Simulation summary

diffusion of the interstitial Al along the Σ5 (210)[001] symmetric tilt grain boundary in rock-salt TiN by GGA-PBEsol (remark: not checked against measurements) => defect segregation energy with respect to bulk TiN (negative = bound) -7.57 eV